DFT results

the reaction Al(CH3CH(CH2)CH3)(acac)* → Al(CH3CH(CH2)CH3)* + acac* on Al/Cu-terminated η2-CuAl(001) (axes b < c < a) (acac: acetylacetonate) was studied in RPBE//rev-vdW-DF2, where its reaction barrier measured from the adsorbed reactant equals 1.30 eV.
Within rev-vdW-DF2, Al(CH$_{3}$)$_{3}$* → Al(CH$_{3}$)$_{2}$* + CH$_{3}$* on the Al/Rh-terminated RhAl(110) surface with 15.8 preadsorbed Al atoms/nm² (1.01 nm² cell) (remark: this method missed its lab check on clean surfaces' barriers; the surface itself rearranges) is found to have a reaction barrier measured from the adsorbed reactant of 0.08 eV, an activation barrier for the back reaction starting from separately adsorbed products of 0.24 eV and a saddle-point energy with respect to the gaseous reactant of -1.04 eV.
Within RPBE//rev-vdW-DF2, Mo(NH$_{3}$)Br*-to-Mo(HBr)(NH$_{2}$)* conversion on Mo/N-terminated beta-Mo$_{2}$N(001) (remark: the path's real top is probably higher; only an estimate, as no saddle converged) is found to have a reaction barrier measured from the adsorbed reactant of 2.72 eV.
Within optB88-vdW//rev-vdW-DF2, CCCHCHO* dissociation to CCCHCO* + H* at the (100) surface of rhodium (remark: the same calculation in rev-vdW-DF2 missed its lab check) is found to have a reaction barrier measured from the adsorbed reactant of 0.70 eV.
the reaction Mo(CH2CHCH2)Cp(CO)2* → Mo(CH2CHCH2)(CO)2* + (Cp)* on Mo(321) precovered with 10.8 NH per nm² (1.67 nm² cell) was studied in rev-vdW-DF2 (remark: this method missed its lab check on clean surfaces' barriers; an adsorbed state may be short-lived; it may split as it lands; the path may rise further; only an estimate, as no saddle converged), where its reaction barrier measured from the adsorbed reactant equals 1.91 eV.
SiH$_{2}$I$_{2}$* → SiHI$_{2}$* + H* on Co/Si-terminated CoSi(100) with 3.4 preadsorbed CO per nm² (1.17 nm² cell) was studied in RPBE//rev-vdW-DF2 (remark: an adsorbed state may be short-lived), where its reaction barrier measured from the adsorbed reactant equals 0.23 eV.
the reaction Ir(EtCp)(cod)* → Ir(cyclo[C(CHCH3)CHCHCHCH])(cod)* + H* on Ir(111) precovered with 5.6 CO per nm² (1.61 nm² cell, cod: 1,5-cyclooctadiene) was studied in r2SCAN+rVV10//rev-vdW-DF2 (remark: the same calculation in rev-vdW-DF2 missed its lab check on clean surfaces' barriers; the barrier may be too high, as the path starts above the reactants' lowest state; only an estimate, as no saddle converged), where its reaction barrier measured from the adsorbed reactant equals 1.02 eV and its ΔΔE_TS (covered − clean, each vs. gas phase) equals 0.48 eV.
the splitting of surface-bound SiH$_{3}$Cl into adsorbed SiH$_{2}$Cl and one hydrogen adatom on the silicon-terminated (110) face of Mo$_{3}$Si precovered with 17.7 fluorine atoms per square nanometer (1.35 nm² cell) was studied in r2SCAN+rVV10//rev-vdW-DF2 (remark: the same calculation in rev-vdW-DF2 missed its lab check on clean surfaces' barriers; the surface itself rearranges; the layer rearranges into a higher form than its reference, and a lower one may exist), where its reaction barrier measured from the adsorbed reactant equals 3.31 eV, its activation barrier for the back reaction starting from separately adsorbed products equals 1.54 eV and its saddle-point energy with respect to the gaseous reactant equals 3.03 eV.
the reaction Al(N(CH$_{3}$)$_{2}$)Br* → AlBr* + N(CH$_{3}$)$_{2}$* on Al-terminated D023-ZrAl$_{3}$(110) was studied in rev-vdW-DF2 (remark: this method missed its lab check), where its reaction barrier measured from the adsorbed reactant equals 0.91 eV.
the formation of C* and F* from surface-bound CF on the (0001) facet of Ru with preadsorbed N at an areal density of 5.9 nm⁻² (1.02 nm² cell) was studied in r2SCAN+rVV10//rev-vdW-DF2 (remark: the same calculation in rev-vdW-DF2 missed its lab check on clean surfaces' barriers), where its reaction barrier measured from the adsorbed reactant equals 1.56 eV, its activation barrier for the back reaction starting from separately adsorbed products equals 1.19 eV and its ΔΔE_TS (covered − clean, each vs. gas phase) equals 1.19 eV.
the reaction Ti(N(CH3)2)4* → Ti(CH3NCH2)(N(CH3)2)3* + H* on Si-terminated C54-TiSi2(111) precovered with 13.2 H per nm² (1.82 nm² cell) was studied in RPBE//rev-vdW-DF2 (remark: the surface itself rearranges; the layer rearranges into a lower form than its reference; the layer has a lower arrangement that the search missed; counts from the reactant's rearranged layer; the search may have missed a lower arrangement of the layer; may include a further rebuilding of the surface; the reactant is unbound in this method, so this means little), where its reaction barrier measured from the adsorbed reactant equals 2.21 eV.
the reaction TiBr4* → TiBr3* + Br* on Al-terminated γ-TiAl(110) precovered with 6.6 C2H5 per nm² (1.37 nm² cell) was studied in r2SCAN+rVV10//rev-vdW-DF2 (remark: the same calculation in rev-vdW-DF2 missed its lab check on clean surfaces' barriers; the surface itself rearranges; the energy of spin polarization is rev-vdW-DF2's; the program warned about an electronic state; the barrier may be too high, as the path starts above the reactants' lowest state; the layer rearranges into a higher form than its reference, and a lower one may exist; may include a further rebuilding of the surface; the slab's lower magnetic state isn't used), where its reaction barrier measured from the adsorbed reactant equals 2.08 eV.
Within optB88-vdW//rev-vdW-DF2, the bond-breaking step that turns adsorbed CH3CNC(CH2)CH2 into adsorbed CH2C(CH2)NCCH2 plus hydrogen adatom on Co/Si-terminated CoSi2(110) (remark: the same calculation in rev-vdW-DF2 missed its lab check; the surface itself rearranges) is found to have a reaction barrier measured from the adsorbed reactant of 0.68 eV.
Within rev-vdW-DF2, the reaction Al(Me-amd)(CH3)* → Al(Me-amd)* + CH3* on Al/Cu-terminated θ-CuAl2(101) (Me-amd: N,N'-dimethylacetamidinate) (remark: this method missed its lab check) is found to have a reaction barrier measured from the adsorbed reactant of 0.70 eV.
Within r2SCAN+rVV10//rev-vdW-DF2, the reaction RuCp2* → Ru(Cp)* + (Cp)* on Al-terminated RuAl(100) precovered with 2.5 (Cp) per nm² (1.61 nm² cell) (remark: the same calculation in rev-vdW-DF2 missed its lab check on clean surfaces' barriers; only an estimate, as no saddle converged) is found to have a reaction barrier measured from the adsorbed reactant of 3.07 eV and a saddle-point energy with respect to the gaseous reactant of 2.36 eV.
Within r2SCAN+rVV10//rev-vdW-DF2, the reaction HfCpCl3* → HfCpCl2* + Cl* on Si-terminated HfSi(210) (axes b < c < a) (remark: the same calculation in rev-vdW-DF2 missed its lab check) is found to have a reaction barrier measured from the adsorbed reactant of 0.45 eV and a saddle-point energy with respect to the gaseous reactant of -2.03 eV.
the reaction SiI3CH3* → CH3* + SiI3* on Si-terminated Mo5Si3(110) was studied in r2SCAN+rVV10//rev-vdW-DF2 (remark: the same calculation in rev-vdW-DF2 missed its lab check; only an estimate, as no saddle converged), where its reaction barrier measured from the adsorbed reactant equals 0.67 eV and its saddle-point energy with respect to the gaseous reactant equals -0.21 eV.
Within RPBE//rev-vdW-DF2, the elementary step SiF$_{2}$I$_{2}$* → SiF$_{2}$I* + I* on Si-terminated MoSi$_{2}$(10$\bar{1}$1) (hexagonal phase) (remark: the reactant is unbound in this method, so this means little) is found to have a reaction barrier measured from the adsorbed reactant of 0.54 eV.
Within r2SCAN+rVV10//rev-vdW-DF2, the reaction CoCl2* → CoCl* + Cl* on Al/Co-terminated CoAl(110) precovered with 6.6 H per nm² (0.91 nm² cell) (remark: the same calculation in rev-vdW-DF2 missed its lab check on clean surfaces' barriers; the energy of spin polarization is rev-vdW-DF2's; the saddle is mainly another motion than the bond's breaking; the slab's lower magnetic state isn't used; may be off by tenths of an eV, from the treatment of spin; the top lies below the separated reactants or products) is found to have a reaction barrier measured from the adsorbed reactant of -0.05 eV and an activation barrier for the back reaction starting from separately adsorbed products of 0.57 eV.
Within RPBE//rev-vdW-DF2, the reaction C2H5* → CH3* + CH2* on Al-terminated NiAl(100) is found to have a reaction barrier measured from the adsorbed reactant of 1.86 eV.
the reaction CH3* → CH2* + H* on Al-terminated Al3Ti(110) precovered with 12.1 C per nm² (1.4 nm² cell) was studied in r2SCAN+rVV10//rev-vdW-DF2 (remark: the same calculation in rev-vdW-DF2 missed its lab check on clean surfaces' barriers; the surface itself rearranges; the layer rearranges into a lower form than its reference; the layer has a lower arrangement that the search missed; counts from the reactant's rearranged layer; the search may have missed a lower arrangement of the layer; may include a further rebuilding of the surface), where its reaction barrier measured from the adsorbed reactant equals 1.12 eV.
the reaction Hf(NH2)CpCl3* → HfCpCl3* + NH2* on Hf/N-terminated HfN(100) was studied in optB88-vdW//rev-vdW-DF2 (remark: the same calculation in rev-vdW-DF2 missed its lab check), where its reaction barrier measured from the adsorbed reactant equals 1.00 eV.
dissociation of adsorbed TaF$_{5}$ into TaF$_{4}$* and F* on Al-terminated Al$_{3}$Ta(110) bearing 5.0 C$_{2}$H$_{5}$ per nm² (1.4 nm² cell) was studied in rev-vdW-DF2 (remark: this method missed its lab check on clean surfaces' barriers; the layer rearranges into a higher form than its reference, and a lower one may exist), where its reaction barrier measured from the adsorbed reactant equals 0.16 eV, its saddle-point energy with respect to the gaseous reactant equals -0.53 eV and its ΔΔE_TS (covered − clean, each vs. gas phase) equals 1.57 eV.
cyclo[CH$_{2}$CH$_{2}$CH$_{2}$CH$_{2}$CH$_{2}$]* ⟶ cyclo[CH$_{2}$CH$_{2}$CH$_{2}$CH$_{2}$CH]* + H* on Ni$_{2}$Al$_{3}$(10$\bar{1}$1) with Al termination was studied in r2SCAN+rVV10//rev-vdW-DF2 (remark: the same calculation in rev-vdW-DF2 missed its lab check), where its reaction barrier measured from the adsorbed reactant equals 1.00 eV and its saddle-point energy with respect to the gaseous reactant equals 0.59 eV.